Computed values

Hg2AuS2F (space group C2) / r²SCAN with spin-orbit coupling / spin splitting at the valence edge in r2SCAN 31 meV / Rashba coefficient of the valence edge in r2SCAN 0.14 eV Å / share of the valence edge's spins on one axis in r2SCAN 63 % / overall share of the valence edge's spins on one axis in r2SCAN 63 % / spin splitting at the conduction edge in r2SCAN 12 meV
hexagonal Cs2ZrF6 (space group P63mc) / r²SCAN with spin-orbit coupling / spin splitting at the valence edge in r2SCAN 0.000 meV / spin splitting at the conduction edge in r2SCAN 0.000 meV / Rashba coefficient of the conduction edge in r2SCAN 0.00 eV Å / valley splitting of the valence edge in r2SCAN 0.000 meV
tetragonal CsLaIrH5 (space group P4/nmm) / r²SCAN with spin-orbit coupling / spin splitting at the valence edge in r2SCAN 0.000 meV / Rashba coefficient of the valence edge in r2SCAN 0.00 eV Å / spin splitting at the conduction edge in r2SCAN 0.000 meV / Rashba coefficient of the conduction edge in r2SCAN 0.00 eV Å / valley splitting of the valence edge in r2SCAN 0.000 meV
orthorhombic Cs2NaLaAs2 (space group Ibam) / r²SCAN with spin-orbit coupling / spin splitting at the valence edge in r2SCAN 0.000 meV / Rashba coefficient of the valence edge in r2SCAN 0.00 eV Å / spin splitting at the conduction edge in r2SCAN 0.000 meV / Rashba coefficient of the conduction edge in r2SCAN 0.00 eV Å / valley splitting of the valence edge in r2SCAN 0.000 meV
orthorhombic ordered HgI1.75Br0.25 (space group Pmm2) / r²SCAN with spin-orbit coupling / spin splitting at the valence edge in r2SCAN 0.000 meV / Rashba coefficient of the valence edge in r2SCAN 0.10 eV Å / share of the valence edge's spins on one axis in r2SCAN 82 % / spin splitting at the conduction edge in r2SCAN 1 meV / Rashba coefficient of the conduction edge in r2SCAN 0.18 eV Å
SrPb2TeO6 (space group R-3) / r²SCAN with spin-orbit coupling / spin splitting at the valence edge in r2SCAN 0.000 meV / Rashba coefficient of the valence edge in r2SCAN 0.00 eV Å / spin splitting at the conduction edge in r2SCAN 0.000 meV / Rashba coefficient of the conduction edge in r2SCAN 0.00 eV Å / valley splitting of the valence edge in r2SCAN 0.000 meV
orthorhombic Cs3AgSn4 (space group Pmmn) / r²SCAN with spin-orbit coupling / spin splitting at the valence edge in r2SCAN 0.000 meV / Rashba coefficient of the valence edge in r2SCAN 0.00 eV Å / spin splitting at the conduction edge in r2SCAN 0.000 meV / Rashba coefficient of the conduction edge in r2SCAN 0.00 eV Å / valley splitting of the valence edge in r2SCAN 0.000 meV
Cs3Ag3Bi2 (space group R-3m) / r²SCAN with spin-orbit coupling / spin splitting at the valence edge in r2SCAN 0.000 meV / Rashba coefficient of the valence edge in r2SCAN 0.00 eV Å / spin splitting at the conduction edge in r2SCAN 0.000 meV / Rashba coefficient of the conduction edge in r2SCAN 0.00 eV Å / valley splitting of the valence edge in r2SCAN 0.000 meV
orthorhombic Rb2NiSb2 (space group Cmcm) / r²SCAN with spin-orbit coupling / spin splitting at the valence edge in r2SCAN 0.000 meV / Rashba coefficient of the valence edge in r2SCAN 0.00 eV Å / spin splitting at the conduction edge in r2SCAN 0.000 meV / Rashba coefficient of the conduction edge in r2SCAN 0.00 eV Å / valley splitting of the valence edge in r2SCAN 0.000 meV
tetragonal CsICl (space group I4/mmm) / r²SCAN with spin-orbit coupling / spin splitting at the valence edge in r2SCAN 0.000 meV / Rashba coefficient of the valence edge in r2SCAN 0.00 eV Å / spin splitting at the conduction edge in r2SCAN 0.000 meV / Rashba coefficient of the conduction edge in r2SCAN 0.00 eV Å / valley splitting of the valence edge in r2SCAN 0.000 meV
PdSeS (space group Cc) / r²SCAN with spin-orbit coupling / spin splitting at the valence edge in r2SCAN 5 meV / Rashba coefficient of the valence edge in r2SCAN 0.04 eV Å / spin splitting at the conduction edge in r2SCAN 28 meV / valley splitting of the valence edge in r2SCAN 0.000 meV
trigonal Cs3Bi2Cl9 (space group P-3m1) / r²SCAN with spin-orbit coupling / spin splitting at the valence edge in r2SCAN 0.000 meV / Rashba coefficient of the valence edge in r2SCAN 0.00 eV Å / spin splitting at the conduction edge in r2SCAN 0.000 meV / Rashba coefficient of the conduction edge in r2SCAN 0.00 eV Å / valley splitting of the valence edge in r2SCAN 0.000 meV